Simulation summary

Hf4MnIn (C2/c) was studied in r2SCAN, where its volume equals 21 A^3/atom.